Compound & Symmetry & System & Method & Adsorption energy of intact NH$_{3}$ (r²SCAN) [eV] \\
\hline
BaMn$_{2}$Ge$_{2}$ & #139 & (001) facet & r²SCAN & -0.63 \\
GeSb$_{3}$Se$_{6}$ & #146 & (0001) facet & r²SCAN & -0.32 \\
Sr$_{6}$In$_{2}$O & #225 & (110) facet & r²SCAN & -0.72 \\
KBa$_{2}$O & #67 & (010) facet & r²SCAN & -0.52 \\
ZrNbC$_{2}$ & #166 & (10$\bar{1}$4) facet & r²SCAN & -0.84 \\
NaBa$_{3}$O & #194 & (21$\bar{3}$0) facet & r²SCAN & -0.71 \\
kagome CoSn & - & (0001) facet & r²SCAN & -0.58 \\
Hf$_{2}$Bi & #139 & (001) facet & r²SCAN & -1.04 \\
Sc$_{3}$AsTe$_{2}$ & #12 & (10$\bar{1}$) facet & r²SCAN & -1.07 \\
FeAlSi & I4mm & (110) surface & r²SCAN & -0.71 \\
NaZr3N4 & Cmmm & (021) surface & r²SCAN & -0.77 \\
NdMn$_{4}$Al$_{8}$ & #139 & (100) facet & r²SCAN & -0.95 \\
CaLaNi2Ge2 & P-3m1 & (0001) surface & r²SCAN & -0.72 \\
PrMg$_{6}$Si$_{2}$ & #123 & (001) facet & r²SCAN & -0.68 \\
Th$_{4}$SbTe$_{3}$ & #123 & (104) facet & r²SCAN & -1.04 \\
Hf$_{3}$Mn$_{2}$Ga$_{6}$ & #59 & (011) facet & r²SCAN & -1.35 \\